Computed values

Calculations on GeN2PV4 (P-6m2) with HISS yield a D(E) averaged from about 0.2 eV below to about 0.2 eV above E_F of 0.446 states/eV per atom.